DFT results

DFT-HSE06 gives Sr3Y4O9 (C2/m, #12) a net magnetization of 0.00 μ_B/atom. DFT-r2SCAN predicts that the (100) surface of cubic perovskite SrTaO3 (Pm-3m, #221) has a γ_surf of 1.17 J m-2. DFT-r2SCAN predicts that the (010) surface of ordered Hf0.25Ti0.75Si (Pm, #6) has a γ_surf of 1.98 J m-2. DFT-r2SCAN gives the (10-1) surface of In8Ge7O24(CO4) (Cm, #8) (remark: may be polar) a γ_surf of 1.12 J m-2. DFT-r2SCAN predicts that NaAl7ON7H (C2/m, #12) has a shear modulus μ of 91 GPa and a Young modulus of 224 GPa. DFT-r2SCAN predicts that NdMg2 (Fd-3m, #227) has a crystallographic density D_x of 3.92 g/cm^3, a decomposition energy (negative if stable) of 8 meV per atom and a total density of states (TDOS) at E_F of 0.94 per eV per atom. DFT-HSE06 predicts that Zn2SiO4 (Pbca, #61) has a formation energy from the elements of -2.13 eV/atom. Experiment gives Zn2SiO4 (R-3) a formation enthalpy of -1636.7 kJ/mol (298 K). the study of a defect in DD-RSH-CAM (with r2SCAN's lattice and size correction) gives interstitial H in Ca4SnSe2S3 (R-3m) a donor level below the CBM (DD-RSH-CAM) of 1.45 eV, a defect acceptor level above the VBM (DD-RSH-CAM) of 1.09 eV, a distance of the deepest charge transition level from the closer band edge, calculated with DD-RSH-CAM of 1.09 eV and a H⁺ interstitial formation energy for E_F at the top of the valence band (DD-RSH-CAM, chemical potential set by H2 gas) of 0.92 eV. DFT-r2SCAN predicts that the (111) surface of FeGe (P4/mmm, #123) has a WF of 4.78 eV. DFT-r2SCAN predicts that a neutral Al vacancy in AlAmN2 (Fdd2, #43) (Al-rich limit) has an E_form of 5.38 eV. optB86b-vdW predicts that GaS2 (Pmm2) has a net magnetization of 0.00 μ_B/atom. DFT-HSE06 gives Zn2InPN4 (Pmn21, #31) a formation energy from the elements of -0.36 eV/atom. DFT-r2SCAN gives CsSc19C14 (I4/m, #87) a shear modulus μ of 68 GPa and a Young modulus of 169 GPa. DFT-HSE06 gives TiGe2O6 (C2, #5) a calculated E_gap of 6.12 eV. DFT-r2SCAN predicts that LaPtSb (F-43m, #216) has a shear modulus μ of 28 GPa and a Young modulus of 75 GPa. r2SCAN+rVV10 predicts that BiMg3I3 (I4132, #214) has a V/N of 31.1 Å^3/atom. DFT-r2SCAN predicts that the (010) surface of Ti2ZnN (Cmcm, #63) (remark: on (010), next to Ti and Zn) has a dissociation barrier of adsorbed H2O (r2SCAN) of 0.51 eV, a dissociative adsorption barrier of gas-phase H2O (r2SCAN) of 0.09 eV, a r²SCAN co-adsorption energy of adjacent H2O fragments of -1.59 eV and a transition-state energy E_TS for dissociative adsorption of H2O (r²SCAN) of 0.09 eV. DFT-r2SCAN predicts that a neutral Fe vacancy in Fe2VAl (I4/mmm) (remark: unsure) has a net moment change per monovacancy (ΔM_vac) of 0.00 Bohr magnetons. DFT-r2SCAN gives CdBeS2 (I-42d) a calculated min. direct gap of 2.97 eV. the study of adsorption in HSE06+D4 (starting from r2SCAN's structures) gives the (0001) surface of Ti5Ag4 (P3m1, #156) (remark: on one of two sides that nearly tie) an energy of adsorption of chlorine from D4-corrected HSE06 of -0.79 eV. DFT-r2SCAN gives the (112) surface of BaIrSi3 (I4mm, #107) a γ_surf of 0.94 J m-2. DFT-r2SCAN gives CaTi2O5 (Cmcm) a formation energy from the elements of -3.35 eV/atom. DFT-r2SCAN gives the (111) surface of Tb4MgNi (F-43m, #216) (alternative slab cut, spin polarization off) a γ_surf of 1.13 J m-2. r2SCAN+rVV10 gives Ag2HgSiSe4 (Pc, #7) (elements: metals) an energy cost of the most favourable interchange of two atoms of different species of 0.05 eV.